DFT results

formula; case; method; remark; transition level above the valence band top at a hydrostatic volume change of -1.5% (-1/-3) [eV]; transition level above the valence band top at a hydrostatic volume change of +1.5% (-1/-3) [eV]; transition level above the valence band top at -2% biaxial strain in the (001) plane (-1/-3) [eV]; transition level above the valence band top at +2% biaxial strain in the (001) plane (-1/-3) [eV]; transition level above the valence band top at -1% strain under uniaxial stress along [100] (-1/-3) [eV]; transition level above the valence band top at +1% strain under uniaxial stress along [100] (-1/-3) [eV]
ferroelectric orthorhombic hafnium oxide; complex of Y on the Hf site and Si on the Hf site, minimum-energy configuration at every charge state; HSE; "the pair may not be bound; not checked against measurements"; 5.309; 5.168; 5.387; 5.155; 5.224; 5.248